Within r2SCAN-D4/SMD//B3LYP-D4 with no outer waters, the aqueous conversion of [Mg(C6H5O2)(H2O)4]⁺ (octahedral, singlet, ligand bound by 1 phenolic O and 1 phenolic OH, protonated at coordinated phenolic O) to [Mg(C6H5O2)(H2O)5]⁺ (octahedral, singlet, ligand bound by 1 phenolic O, protonated at phenolic O) (balanced by liquid water; ligand, in any protonation state: catecholate) (remark: not checked against measurements) is found to have a standard ΔG at 25 °C of 6.2 kJ/mol. Within ωB97M-V/SMD//B3LYP-D4 with no outer waters, the aqueous conversion of [Y(C6H5O2)(H2O)6]²⁺ (dodecahedral, singlet, ligand bound by 1 phenolic O and 1 phenolic OH, protonated at coordinated phenolic O) to [Y(C6H5O2)(H2O)7]²⁺ (square antiprismatic, singlet, ligand bound by 1 phenolic O, protonated at phenolic O) (balanced by liquid water; ligand, in any protonation state: catecholate) (remark: not checked against measurements) is found to have a standard ΔG at 25 °C of 12.3 kJ/mol. the aqueous conversion of [Hf(C7H3NO4)(OH)2(H2O)2] (pentagonal bipyramidal, singlet, ligand bound by 2 carboxyl O and 1 ring N) to [Hf(C7H3NO4)(OH)2(H2O)] (octahedral, singlet, ligand bound by 2 carboxyl O and 1 ring N) (balanced by liquid water; ligand, in any protonation state: dipicolinate) was studied in LC-ωPBE-D3(BJ)/SMD//B3LYP-D4 with no outer waters (remark: not checked against measurements), where its standard ΔG at 25 °C equals 16.3 kJ/mol. Within PBE0-D3(BJ)/SMD//B3LYP-D4 with no outer waters, the aqueous conversion of [Ce(C2H7O7P2)(H2O)7]³⁺ (tricapped trigonal prismatic, singlet, ligand bound by 2 phosphoryl O, protonated at alcohol O and phosphoryl O ×3) to [Ce(C2H7O7P2)(H2O)8]³⁺ (capped square antiprismatic, singlet, ligand bound by 1 phosphoryl O, protonated at alcohol O and phosphoryl O ×3) (balanced by liquid water; ligand, in any protonation state: 1-hydroxyethane-1,1-diphosphonate) (remark: not checked against measurements) is found to have a standard ΔG at 25 °C of 22.3 kJ/mol. the aqueous conversion of [Zr(C9H6NO)(OH)3(H2O)] (distorted octahedral, singlet, ligand bound by 1 phenolic O and 1 ring N) to [Zr(C9H6NO)(OH)3(H2O)2] (octahedral, singlet, ligand bound by 1 phenolic O) (balanced by liquid water; ligand, in any protonation state: 8-hydroxyquinolinate) was studied in ωB97M-V/SMD//B3LYP-D4 with no outer waters (remark: not checked against measurements), where its standard ΔG at 25 °C equals 34.7 kJ/mol. Within r2SCAN-D4/SMD//B3LYP-D4 with no outer waters, the aqueous conversion of [Fe(C5H11NO2S)(OH)(H2O)4]²⁺ (octahedral, sextet, ligand bound by 1 carboxyl O, protonated at amine N) to [Fe(C5H11NO2S)(OH)(H2O)2]²⁺ (octahedral, sextet, ligand bound by 1 amine N, 1 carboxyl O and 1 thioether S, protonated at carboxyl O) (balanced by liquid water; ligand, in any protonation state: L-methioninate) (remark: not checked against measurements) is found to have a standard ΔG at 25 °C of 11.5 kJ/mol. Within ωB97M-V/SMD//B3LYP-D4 with no outer waters, the aqueous conversion of [SnI(H2O)5]⁺ (pentagonal pyramidal, singlet) to [SnI(H2O)3]⁺ (seesaw, singlet) (balanced by liquid water) (remark: not checked against measurements; a structure keeps a stray imaginary mode) is found to have a standard ΔG at 25 °C of -18.1 kJ/mol. the aqueous conversion of [Mn(C2H7NO)2(H2O)2]²⁺ (distorted octahedral, sextet, ligand bound by 2 alcohol OH and 2 amine N, protonated at coordinated alcohol O ×2) to [Mn(C2H7NO)2(H2O)3]²⁺ (octahedral, sextet, ligand bound by 1 alcohol OH and 2 amine N, protonated at alcohol O and coordinated alcohol O) (balanced by liquid water; ligand, in any protonation state: ethanolamine) was studied in r2SCAN-D4/SMD//B3LYP-D4 with no outer waters (remark: not checked against measurements), where its standard ΔG at 25 °C equals 12.9 kJ/mol. Within LC-ωPBE-D3(BJ)/SMD//B3LYP-D4 with no outer waters, the aqueous conversion of [Pb(CH2N5)(OH)(H2O)3] (roughly square pyramidal, singlet, ligand bound by 1 ring N) to [Pb(CH2N5)(OH)(H2O)] (trigonal pyramidal, singlet, ligand bound by 1 ring N) (balanced by liquid water; ligand, in any protonation state: 5-aminotetrazolate) (remark: not checked against measurements) is found to have a standard ΔG at 25 °C of -16.4 kJ/mol. Within r2SCAN-D4/SMD//B3LYP-D4 with no outer waters, the aqueous conversion of [Y(C6H4O2)2(H2O)4]⁻ (square antiprismatic, singlet, ligand bound by 4 phenolic O) to [Y(C6H4O2)2(H2O)3]⁻ (pentagonal bipyramidal, singlet, ligand bound by 4 phenolic O) (balanced by liquid water; ligand, in any protonation state: catecholate) (remark: not checked against measurements) is found to have a standard ΔG at 25 °C of -6.5 kJ/mol. the aqueous conversion of [TiCl4(OH)(H2O)]²⁻ (octahedral, doublet) to [TiCl4(OH)]²⁻ (trigonal bipyramidal, doublet) (balanced by liquid water) was studied in PBE0-D3(BJ)/SMD//B3LYP-D4 with no outer waters (remark: not checked against measurements), where its standard ΔG at 25 °C equals -0.2 kJ/mol. the aqueous conversion of [Fe(C8H4O4)(H2O)4]⁺ (octahedral, sextet, ligand bound by 2 carboxyl O) to [Fe(C8H5O4)(OH)(H2O)3]⁺ (octahedral, sextet, ligand bound by 2 carboxyl O, protonated at carboxyl O) (balanced by liquid water; ligand, in any protonation state: phthalate) was studied in LC-ωPBE-D3(BJ)/SMD//B3LYP-D4 with no outer waters (remark: not checked against measurements), where its standard ΔG at 25 °C equals 11.7 kJ/mol. Within LC-ωPBE-D3(BJ)/SMD//B3LYP-D4 with no outer waters, the aqueous conversion of [AsO3(H3SiO4)]²⁻ (tetrahedral, singlet, ligand bound by 1 O, protonated at O ×3) to [AsO2(H2SiO4)(OH)]²⁻ (tetrahedral, singlet, ligand bound by 1 O, protonated at O ×2) (balanced by liquid water; ligand, in any protonation state: silicate) (remark: not checked against measurements) is found to have a standard ΔG at 25 °C of -1.6 kJ/mol. the aqueous conversion of [Ce(C6H5O7)(OH)(H2O)4]⁻ (dodecahedral, doublet, ligand bound by 1 alcohol OH and 2 carboxyl O, protonated at coordinated alcohol O) to [Ce(C6H5O7)(OH)(H2O)3]⁻ (capped trigonal prismatic, doublet, ligand bound by 1 alcohol OH and 2 carboxyl O, protonated at coordinated alcohol O) (balanced by liquid water; ligand, in any protonation state: citrate) was studied in ωB97M-V/SMD//B3LYP-D4 with 12 explicit outer waters and a learned potential's vibrations (remark: not checked against measurements; unsure by about 10 kJ/mol), where its standard ΔG at 25 °C equals 28.0 kJ/mol. the aqueous conversion of [Cr(C3H2O4)(OH)(H2O)3] (octahedral, quartet, ligand bound by 2 carboxyl O) to [Cr(C3H2O4)(OH)(H2O)4] (octahedral, quartet, ligand bound by 1 carboxyl O) (balanced by liquid water; ligand, in any protonation state: malonate) was studied in ωB97M-V/SMD//B3LYP-D4 with no outer waters (remark: not checked against measurements), where its standard ΔG at 25 °C equals 37.3 kJ/mol. the aqueous conversion of [Ru(HO2)3(H2O)3]⁺ (octahedral, singlet, ligand bound by 3 O, protonated at O ×3) to [Ru(HO2)3(H2O)3]⁺ (octahedral, triplet, ligand bound by 3 O, protonated at O ×3) (ligand, in any protonation state: peroxide) was studied in ωB97M-V/SMD//B3LYP-D4 with 12 explicit outer waters and a learned potential's vibrations (remark: not checked against measurements; unsure by about 10 kJ/mol), where its standard ΔG at 25 °C equals 12.0 kJ/mol. Within ωB97M-V/SMD//B3LYP-D4 with no outer waters, the aqueous conversion of [Ag(C2H3N3)2]⁺ (linear, singlet, ligand bound by 2 ring N, protonated at ring N ×2) to [Ag(C2H3N3)2(H2O)]⁺ (T-shaped, singlet, ligand bound by 2 ring N, protonated at ring N ×2) (balanced by liquid water; ligand, in any protonation state: 1,2,4-triazole) (remark: not checked against measurements) is found to have a standard ΔG at 25 °C of 7.4 kJ/mol. Within ωB97M-V/SMD//B3LYP-D4 with no outer waters, the aqueous conversion of [ScCl(H2O)5]²⁺ (octahedral, singlet) to [ScCl(H2O)7]²⁺ (square antiprismatic, singlet) (balanced by liquid water) (remark: not checked against measurements) is found to have a standard ΔG at 25 °C of 19.2 kJ/mol. the aqueous conversion of [La(C3H2O4)2(H2O)7]⁻ (tricapped trigonal prismatic, singlet, ligand bound by 2 carboxyl O) to [La(C3H2O4)2(H2O)4]⁻ (dodecahedral, singlet, ligand bound by 4 carboxyl O) (balanced by liquid water; ligand, in any protonation state: malonate) was studied in r2SCAN-D4/SMD//B3LYP-D4 with no outer waters (remark: not checked against measurements), where its standard ΔG at 25 °C equals -0.8 kJ/mol. the aqueous conversion of [Zr(C6H5O7)(H2O)5]⁺ (square antiprismatic, singlet, ligand bound by 1 alcohol O and 2 carboxyl O, protonated at carboxyl O) to [Zr(C6H5O7)(H2O)4]⁺ (capped trigonal prismatic, singlet, ligand bound by 1 alcohol O and 2 carboxyl O, protonated at carboxyl O) (balanced by liquid water; ligand, in any protonation state: citrate) was studied in LC-ωPBE-D3(BJ)/SMD//B3LYP-D4 with no outer waters (remark: not checked against measurements), where its standard ΔG at 25 °C equals 0.6 kJ/mol. Within ωB97M-V/SMD//B3LYP-D4 with no outer waters, the aqueous conversion of [Fe(C7H6N2)(H2O)5]³⁺ (octahedral, sextet, ligand bound by 1 ring N, protonated at ring N) to [Fe(C7H6N2)(H2O)6]³⁺ (pentagonal bipyramidal, sextet, ligand bound by 1 ring N, protonated at ring N) (balanced by liquid water; ligand, in any protonation state: benzimidazole) (remark: not checked against measurements) is found to have a standard ΔG at 25 °C of 46.4 kJ/mol. Within ωB97M-V/SMD//B3LYP-D4 with no outer waters, the aqueous conversion of [TaO(C2H4NO2)(OH)4]²⁻ (distorted octahedral, singlet, ligand bound by 1 amine N) to [TaO2(C2H4NO2)(OH)2]²⁻ (octahedral, singlet, ligand bound by 1 amine N and 1 carboxyl O) (balanced by liquid water; ligand, in any protonation state: glycinate) (remark: not checked against measurements) is found to have a standard ΔG at 25 °C of 4.9 kJ/mol. the aqueous conversion of [Au(C2H7NO)2(H2O)]³⁺ (square planar, singlet, ligand bound by 1 alcohol OH and 2 amine N, protonated at alcohol O and coordinated alcohol O) to [Au(C2H7NO)2(H2O)2]³⁺ (square planar, singlet, ligand bound by 2 amine N, protonated at alcohol O ×2) (balanced by liquid water; ligand, in any protonation state: ethanolamine) was studied in ωB97M-V/SMD//B3LYP-D4 with no outer waters (remark: not checked against measurements), where its standard ΔG at 25 °C equals 5.8 kJ/mol. the aqueous conversion of [Hf(HPO4)(H2PO4)(OH)3(H2O)]²⁻ (distorted octahedral, singlet, ligand bound by 2 phosphoryl O, protonated at phosphoryl O ×3) to [Hf(H2PO4)2(OH)4]²⁻ (octahedral, singlet, ligand bound by 2 phosphoryl O, protonated at phosphoryl O ×4) (balanced by liquid water; ligand, in any protonation state: phosphate) was studied in ωB97M-V/SMD//B3LYP-D4 with no outer waters (remark: not checked against measurements), where its standard ΔG at 25 °C equals 7.6 kJ/mol.